AgBaBiCuSb [#129] | r2SCAN+rVV10 | energy of formation -0.5 eV per atom
Ga₉N₉Sr₁₉ [#12] | r2SCAN+rVV10 (remark: the magnetic order is undecided) | largest atomic moment 0.15 μB | magnetisation 0.00 T | size of the spin polarisation at Fermi level 25 % | lead of parallel spins over the best other order 1 meV per magnetic atom